Simulation summary

SiH4 on the fully Si–OH terminated Si(111) surface, coverage 0.87 per nm², intact by RPA+rSE@PBEsol//r2SCAN+rVV10 (remark: not checked against measurements; an idealized termination) → adsorption energy (negative if bound) -0.20 eV
gaseous SiHCl3, name: trichlorosilane (TCS) by binary-encounter-Bethe (BEB) theory on Hartree-Fock orbitals with an ωB97M-V threshold (remark: not checked against measurements) → total electron-impact ionization cross section at 12 eV 0.0144 Å², total electron-impact ionization cross section at 15 eV 0.960 Å², total electron-impact ionization cross section at 20 eV 3.84 Å², total electron-impact ionization cross section at 30 eV 7.92 Å², total electron-impact ionization cross section at 50 eV 11.2 Å², total electron-impact ionization cross section at 70 eV 11.8 Å²
amorphous multicomponent oxide with In, Ga and Zn cations in a mole ratio of 2:1:3, O atom (bonded to 1 In, 1 Ga and 1 Zn; 3.30 Å from the defect) at an O vacancy holding one H (charge -1; as H on metal; the missing O was bonded to 1 In and 2 Zn; nearest metals Zn at 1.9 Å, Zn at 2.2 Å, In at 2.4 Å, In at 2.8 Å and Zn at 3.1 Å) by LAK on r2SCAN geometries (remark: such values missed their lab check; a learned potential made the glass; it may ionize in a larger cell; metals trap two of the electrons, and in HSE06 such forms are almost never as stable as charge +1; the sign means little, as η is near 1) → quadrupole coupling C_Q of ¹⁷O 4.12 MHz
4H-silicon carbide, Pt interstitial (Pt_i), net spin 1 μB at charge +1 and 0 μB at charge 0 by DD-r2SCAN → transition level above valence band (+1/0) 1.22 eV, transition level below conduction band (+1/0) 2.28 eV
rutile titania [P42/mnm], W interstitial (W_i) by DD-RSH-CAM (remark: this charge state isn't settled) → distance from the W atom to its nearest neighbour, O (charge +1) 2.00 Å, distance from the W atom to its nearest neighbour, O (charge 0) 2.00 Å
oxygen interstitial in a-Ga2O3, at a site where it rests at charge 0 as a peroxide ion, with O bonded to Ga at 1.97 Å, Ga at 2.01 Å, and O bonded to Ga at 1.88 Å, Ga at 2.12 Å, Fermi level at the conduction band minimum, against ½O2 by DD-PBE0 (remark: a learned potential made the glass; not checked against measurements, and a related check on crystals missed; one site in one model) → formation energy (charge 0) 1.10 eV, formation energy (charge -2) -3.67 eV
the reaction Mo(CO)6* → Mo(CO)5* + CO* on Mo(111) by optB88-vdW//rev-vdW-DF2 (remark: the same calculation in rev-vdW-DF2 missed its lab check) → activation barrier from the adsorbed reactant 0.06 eV, energy of the transition state relative to the gas-phase reactant -4.06 eV
ZnEt2 adsorbed on hydroxylated monoclinic HfO2(-111), with 2.3 terminal OH and 2.3 bridging OH per nm², coverage 0.76 per nm², intact by r2SCAN+rVV10 → net Bader charge on the adsorbate 0.05 e, vacuum level shift on adsorption -0.19 eV
alpha-aluminum oxide [R-3c], H on the O site (HO), charge -1, H relaxed off the site, like an interstitial beside a vacancy by HSE06 hybrid DFT → distance from H to O (the 3rd to 4th nearest O among the neighbors of H and of its starting site) 2.17 Å, stretching force constant between H and O (the 3rd to 4th nearest O among the neighbors of H and of its starting site) 3.8 eV/Å², distance from H to O (the 5th nearest O among the neighbors of H and of its starting site) 2.24 Å, stretching force constant between H and O (the 5th nearest O among the neighbors of H and of its starting site) 3.5 eV/Å², distance from H to Al (the 3rd nearest Al among the neighbors of H and of its starting site) 2.54 Å, stretching force constant between H and Al (the 3rd nearest Al among the neighbors of H and of its starting site) -0.1 eV/Å²
Mo/Cu(111) (single Mo adatom, 0.25 ML S) by transition-state theory on RPBE with r2SCAN+rVV10's prefactor (remark: not checked against measurements; the added element's arrangement is assumed) → rate per path of hopping in the easiest direction (25 °C) 3.5e-14 s⁻¹, rate per path of hopping in the easiest direction (100 °C) 7.7e-09 s⁻¹, rate per path of hopping in the easiest direction (250 °C) 0.0095 s⁻¹, rate per path of hopping in the easiest direction (400 °C) 23 s⁻¹
α-cristobalite SiO2(101) with 4.9 single silanols per nm², reaction O-Hf(NEt2)3* + H2O → O-Hf(NEt2)2(OH)* + HNEt2 (co-reactant's ligand exchange; following O-H* + Hf(NEt2)4 → O-Hf(NEt2)3* + HNEt2; the grafted Hf is bonded to one O and one OH of the surface), 1.63 nm² cell by r2SCAN+rVV10 (remark: not checked against measurements) → adsorption energy before reaction (negative if bound) -0.84 eV, reaction energy (from the separated reactants to the separated products) -0.16 eV, reaction energy (from the separated reactants to the separated products, at the best site found) -0.59 eV, reaction energy (from the separated reactants to the adsorbed products, before desorption) -0.89 eV, desorption energy of the gaseous product 0.73 eV
(30-34)-oriented ruthenium metal surface [P63/mmc], unreconstructed, terrace ending in a close pair of planes, vicinal to (10-11), second lowest-energy edge termination in PBEsol, whose least coordinated atom is Ru with 7 neighbours by RPBE on rescaled PBEsol geometries (remark: not checked against measurements) → surface energy 2.79 J/m²
InGaZnO4 (amorphous, quench rate = 270 K/ps), O atom (bonded to 2 In and 2 Ga; 3.61 Å from the defect) at an O vacancy holding one H (charge +1; as H on metal; the missing O was bonded to 1 In and 2 Zn; nearest metals Zn at 1.8 Å, In at 2.2 Å, Zn at 2.3 Å, In at 2.8 Å and Ga at 3.1 Å) by r2SCAN meta-GGA (remark: such values missed their lab check; a learned potential made the glass; includes a lasting rearrangement of the glass) → quadrupole coupling C_Q of ¹⁷O 1.74 MHz, field-gradient asymmetry η 0.68
amorphous In-Ga-Zn oxide (In:Ga:Zn = 1:4:1), O atom (bonded to 4 Ga; 2.50 Å from the defect) at interstitial H (charge +1; as a hydroxyl; nearest metals Ga at 2.4 Å, Ga at 2.6 Å, In at 2.6 Å, Ga at 2.8 Å and Ga at 2.9 Å) by HSE06 on r2SCAN geometries (remark: such values missed their lab check; a learned potential made the glass; includes a lasting rearrangement of the glass; the sign means little, as η is near 1) → quadrupole coupling C_Q of ¹⁷O -3.49 MHz
dissociation of BHOC(CF3)(CHC(CF3)(O))* into hfac* and BH* on the Ir(211) surface, hfac: hexafluoroacetylacetonate by RPBE//rev-vdW-DF2 (remark: not checked against measurements) → reaction energy (each species adsorbed separately) -0.62 eV
the gas-phase dissociative electron attachment e⁻ + TiCpCl → TiCl⁻ + Cp by ωB97M-V//ωB97X-D3(BJ) (remark: not checked against measurements) → thermochemical threshold energy at 0 K 3.43 eV
h-BN monolayer, free-standing, with a 21.8° tilt grain boundary of 5- and 7-membered rings with like-atom N-N bonds, and one Cr atom, where it lands from below by r2SCAN+rVV10 (remark: this method missed its lab check) → height above the sheet's mid-plane -2.62 Å
Al(N(CH3)2)Cl* → Al(N(CH3)2)* + Cl* on the Al/Rh-terminated RhAl(110) surface by optB88-vdW//rev-vdW-DF2 (remark: the same calculation in rev-vdW-DF2 missed its lab check) → activation barrier from the adsorbed reactant 0.72 eV
tungsten [Im-3m], in compression along [100], other stresses relaxed by r2SCAN meta-GGA → strain energy (at 10.9% compressive strain) 311.4 meV/atom, strain energy (at 12% compressive strain) 370.6 meV/atom, strain energy (at 14% compressive strain) 465.8 meV/atom
Rh(CH2CHCH2)2* + H* → Rh(CH2CHCH2)* + CH3CHCH2* step on the (111) surface of Rh by harmonic transition-state theory on rev-vdW-DF2 (remark: this method missed its lab check on barriers; the saddle is only one stage's, and another may be higher; DFT didn't follow the whole path) → log10 of the forward rate constant in s⁻¹ (200 °C, per site at unit coverages) 3.2, log10 of the forward rate constant in s⁻¹ (300 °C, per site at unit coverages) 4.9, log10 of the forward rate constant in s⁻¹ (400 °C, per site at unit coverages) 6.2, log10 of the backward rate constant in s⁻¹ (300 °C, per site at unit coverages) 6.8
surface step cyclo[CH(SiI)CHCHCHCH]* → (Cp)* + SiI* on the Ru/Si-terminated CsCl-type RuSi(110) surface by rev-vdW-DF2 (remark: this method missed its lab check) → activation barrier from the adsorbed reactant 0.73 eV
ScAgSn [P-62m], r2SCAN structure by r2SCAN + Boltzmann transport with a constant relaxation time (remark: this method missed its lab check on Hall coefficients for a constant mean free path; so anisotropic that a polycrystal's value can lie far from the mean) → ordinary weak-field Hall coefficient at 295 K (negative if electron-like) (field along a) -11.8 ×10⁻¹⁰ m³/C, ordinary weak-field Hall coefficient at 295 K (negative if electron-like) (field along c) 66.0 ×10⁻¹⁰ m³/C, ordinary weak-field Hall coefficient at 295 K (negative if electron-like) (averaged over directions) 14.1 ×10⁻¹⁰ m³/C
amorphous multicomponent oxide with In, Ga and Zn cations in a mole ratio of 1:3:2, O atom (bonded to 2 Ga and 1 Zn; 3.81 Å from the defect) at interstitial H (charge +1; as a hydroxyl; nearest metals Zn at 2.4 Å, In at 2.5 Å, In at 2.8 Å, Ga at 2.9 Å and Zn at 2.9 Å) by HSE06 on r2SCAN geometries (remark: such values missed their lab check; a learned potential made the glass) → quadrupole coupling C_Q of ¹⁷O 5.01 MHz
amorphous multicomponent oxide with In, Ga and Zn cations in a mole ratio of 1:1:4, O atom (bonded to 1 In, 1 Ga and 1 Zn; 3.54 Å from the defect) at an O vacancy holding one H (charge -1; as H on metal; the missing O was bonded to 1 Ga and 2 Zn; nearest metals Ga at 1.9 Å, Zn at 2.0 Å, Zn at 2.5 Å, Zn at 3.5 Å and Zn at 3.6 Å) by LAK on r2SCAN geometries (remark: such values missed their lab check; a learned potential made the glass; metals trap two of the electrons, and in HSE06 such forms are almost never as stable as charge +1; includes a lasting rearrangement of the glass) → quadrupole coupling C_Q of ¹⁷O 4.88 MHz